{"formula": "LaSH", "sg": "P4/nmm", "xc": "r2SCAN+SOC", "electron effective mass [m_e]": 0.44}
{"formula": "BiSb₃S₃Te₃", "sg": "Cm", "xc": "DFT (LDA)", "electron effective mass [m_e]": 0.20}
{"formula": "GeO", "sg": "P4/nmm", "case": "sheet, 3 layers", "xc": "rev-vdW-DF2", "electron effective mass [m_e]": 0.37}
{"formula": "As₂S₃ (arsenic trisulfide)", "sg": "Pnma", "xc": "GLLB-SC", "electron effective mass [m_e]": 0.38}
{"formula": "GeCN2O", "sg": "Cc", "xc": "PBE+D3(BJ)", "electron effective mass [m_e]": 0.69}
{"formula": "Cd₃CoSe₄", "sg": "Amm2", "xc": "optB88-vdW", "remark": "doubtful: the gap is so narrow that the bands may be inverted", "electron effective mass [m_e]": 2.79}
{"formula": "Sc₃In₄GaBAl₃N₁₂", "sg": "P3", "xc": "DFT-PBEsol", "electron effective mass [m_e]": 0.20}
{"formula": "Y₄CaCdSe₈", "sg": "F-43m", "xc": "DFT-r2SCAN", "electron effective mass [m_e]": 0.32}
{"formula": "InTe (indium monotelluride)", "sg": "P6₃/mmc", "case": "isolated sheet, N = 3 layers", "xc": "PBE+D3(BJ)", "electron effective mass [m_e]": 0.31}
{"formula": "ZrSiC2", "sg": "P63mc", "xc": "DFT-PBE", "electron effective mass [m_e]": 0.24}
{"formula": "In₄AlGaP₂As₄", "sg": "P1", "xc": "DFT-PBEsol", "electron effective mass [m_e]": 0.03}
{"formula": "MgGeBr₆", "sg": "R3", "case": "isolated sheet, 1-layer slab", "xc": "DFT-r2SCAN", "remark": "doubtful", "electron effective mass [m_e]": 1.71}
{"formula": "Sc₁₀InGaN₁₂", "sg": "C2/m", "xc": "DFT-PBE", "electron effective mass [m_e]": 0.26}
{"formula": "Bi₃SbTe₆", "sg": "Cm", "case": "isolated sheet, 1-layer slab", "xc": "PBEsol+D3", "electron effective mass [m_e]": 0.09}
{"formula": "KNa5Au2O2", "sg": "I4/mmm", "xc": "DFT-PBEsol", "electron effective mass [m_e]": 0.26}
{"formula": "Al₄As₃P", "sg": "P-43m", "xc": "DFT-PBE", "electron effective mass [m_e]": 0.31}
{"formula": "InGaSe₂", "sg": "Pm", "xc": "r2SCAN+D3(BJ)-ATM", "electron effective mass [m_e]": 0.12}
{"formula": "CsRb₃H₄", "sg": "Pm-3m", "xc": "DFT-PBEsol", "electron effective mass [m_e]": 0.47}
{"formula": "AlIn₂P₂As", "sg": "Cm", "xc": "LAK", "electron effective mass [m_e]": 0.17}
{"formula": "AlBN2", "sg": "Pmc21", "xc": "DFT-PBEsol", "electron effective mass [m_e]": 0.69}
{"formula": "MgCdSe₂O₈", "sg": "C2/m", "xc": "DFT-PBE", "electron effective mass [m_e]": 0.41}
{"formula": "Mg₂Cd₂S₂TeSe", "sg": "Pm", "xc": "DFT-PBEsol", "electron effective mass [m_e]": 0.17}
{"formula": "HfZrN2Cl2", "sg": "C2/m", "case": "sheet, 1 layer", "xc": "rev-vdW-DF2", "electron effective mass [m_e]": 0.61}
{"formula": "Ga₃AsSbP", "sg": "Cm", "xc": "DFT-r2SCAN", "electron effective mass [m_e]": 0.11}